oxygen vacancy with added NH near the interface of amorphous Al$_{2}$O$_{3}$ on β-Ga$_{2}$O$_{3}$($\bar{2}$01), 1.1 Å into β-Ga$_{2}$O$_{3}$ from interface 1 by TASK (remark: one site in one model; the passivant doesn't stay bonded at the defect; includes a wider rearrangement of the stack; the same calculation in HSE06 missed its lab check) => ε(+2/0) above the β-Ga$_{2}$O$_{3}$ valence band maximum 0.57 eV
O monovacancy close to the am-SiO$_{2}$/beta-Ga$_{2}$O$_{3}$($\bar{2}$01) heterointerface, site 1.7 Å inside β-Ga$_{2}$O$_{3}$, measured from interface 2, coordinated by 3 Ga by HISS (remark: one site in one model; a metastable level in HSE06; a nearby site is lower; a lower state of another sort isn't counted; includes a wider rearrangement of the stack; not converged with the cell's size; the same calculation in HSE06 missed its lab check) => ε(+2/+1) above the β-Ga$_{2}$O$_{3}$ valence band maximum 3.68 eV